First-principles data

LAK on r2SCAN geometries predicts that an O atom (bonded to 1 In and 2 Zn at 1.87 to 2.02 Å) in amorphous InGaZnO4 with a low mass density of 5.24 g cm⁻³ (defect-free, quenched sample 7) (remark: such values missed their lab check; a learned potential made the glass) has a C_Q(¹⁷O) of 4.34 MHz.